## CaGeO3 in R-3
r²SCAN shifted to the HSE06 gap results
n(E ⊥ c) at 589 nm: 1.87
refractive index for 589 nm light polarised parallel to the c-axis: 1.84

## Ag9BS6 in P1
r²SCAN shifted to the HSE06 gap results
n(589 nm) at 23° from the a axis: 3.09
refractive index at 589 nm in a direction 56° from the b axis: 3.12
principal index of refraction at λ = 589 nm with vibration direction 17° from c: 3.23